compound; symmetry; system; functional; remark; energy of substitution [eV]
FeCo3; P4/mmm; Pt_Co (next to 12 Co), 1 in 24; PBEsol; -; -0.04
GaAlAs2; P1; Pb_Al (site 1 of 3), 1 in 6; WC; doubtful: it includes the strain energy of another functional's geometry; 2.01
clausthalite (lead selenide); -; Bi_Pb, 1 in 16; rSCAN; doubtful: it includes the strain energy of another functional's geometry; 1.21
Ti2Si3C5; P3m1; vanadium incorporated on the titanium sublattice (site 1 of 2), 1 in 6; PBEsol; doubtful: it includes the strain energy of another functional's geometry; 0.82